Calculations on cesium hexafluoroantimonate (CsSbF$_6$) (#166) with DFT-r2SCAN yield a DOS effective mass m$_d$* of the conduction band of 0.85 m₀, an effective density of states in the conduction band at 300 K of 2e+19 per cm³, a CB1–CB2 separation of 4.39 eV, an effective mass of holes of 6.3 m₀, a hole DOS effective mass of 6.0 m₀ and an effective density of states for holes at T = 300 K of 3.6e+20 per cm³.
With r²SCAN+rVV10, we obtain for C$_{10}$H$_6$BrN$_3$S (#2) a DOS effective mass m$_d$* of the conduction band of 5.9 m₀, an effective density of states in the conduction band at 300 K of 3.6e+20 per cm³, a CB1–CB2 separation of 0.06 eV, an effective mass of holes of 2.5 m₀, a hole DOS effective mass of 5.6 m₀ and an effective density of states for holes at T = 300 K of 3.3e+20 per cm³.
Calculations on Be$_2$CsCuF$_8$ (#148) with DFT-r2SCAN yield a DOS effective mass m$_d$* of the conduction band of 28 m₀, an effective density of states in the conduction band at 300 K of 3.7e+21 per cm³, an energy separation to the next conduction band of the same spin of 0.00 eV, an effective mass of holes of 6.1 m₀, a hole DOS effective mass of 10 m₀ and an effective density of states for holes at T = 300 K of 7.9e+20 per cm³.
Calculations on C$_9$H$_{17}$NO$_3$ (#4) with r²SCAN+rVV10 yield a DOS effective mass m$_d$* of the conduction band of 11 m₀, an effective density of states in the conduction band at 300 K of 9.4e+20 per cm³, a CB1–CB2 separation of 0.00 eV, an effective mass of holes of 18 m₀, a hole DOS effective mass of 11 m₀ and an effective density of states for holes at T = 300 K of 9.6e+20 per cm³.